[the study of doping limits (r2SCAN+rVV10, against HSE06's band edges)] Zn2GeTe4 in I-42m, tetragonal: n-type doping limit below the conduction band minimum = 0.08 eV, p-type Fermi level limit above Ev = 0.10 eV
[the study of doping limits (r2SCAN+rVV10, against HSE06's band edges)] SnZn3Na2P4 in Cm, monoclinic: n-type doping limit below the conduction band minimum = 0.14 eV, p-type Fermi level limit above Ev = 0.01 eV